HSEsol gives CrRu4NbN6 (P-3m1) a magnetic moment of 0.08 μB per atom.